Calculated properties

Calculations on the reactant complex of the gas-phase protolysis MoO2Br2 + HN(CH3)2 → MoO2(N(CH3)2)Br + HBr (spin multiplicity 1) with ωB97M-V//ωB97X-D3(BJ) (remark: not checked against measurements) yield a ΔH_298 with respect to the isolated reactants of -90.2 kJ/mol.
With ωB97M-V//ωB97X-D3(BJ), we obtain for the reactant complex of the gas-phase abstraction Rh(cod)Cp + CH3 → Rh(cyclo[CH2CH2CHCHCH2CHCHCH])Cp + CH4 (doublet; cod: 1,5-cyclooctadiene) (remark: not checked against measurements) a ΔH_298 with respect to the isolated reactants of -6.4 kJ/mol.